First-principles data

Ti2CSi MAX phase (+1.5% (0001) biaxial strain) was studied in optB86b-vdW (remark: doubtful), where its DOS near EF (about ±0.2 eV) equals 0.402 states/eV per atom.
YGe2NbO8 (I-4m2) was studied in DFT (r2SCAN) (remark: without LO-TO splitting), where its top zone-centre optical mode equals 905 cm^-1.
Within DFT (PBEsol), Al2 In1 P2 Sb1 (Cm) is found to have an E_f of -0.30 eV atom⁻¹.
ordered Mg0.5Zn0.5S (P-4m2) was studied in DFT (r2SCAN), where its mean atomic volume equals 21.0 Å3/atom.
MgGa2HfO6 (R3) was studied in hybrid DFT (HSE06), where its E_f equals -2.56 eV atom⁻¹.
Within HSEsol, Se4 Sn1 Te4 W3 (Pmm2) (at the lattice parameters of W3VSe4Te4) is found to have a computed E_gap of 0.00 eV.
CuZn2Ga (P4/mmm) was studied in WC, where its DOS near EF (about ±0.2 eV) equals 0.295 states/eV per atom.
Within HSE06+D3(BJ), Zr3SSe5 (P3m1) is found to have a mean atomic volume of 23.4 Å3/atom.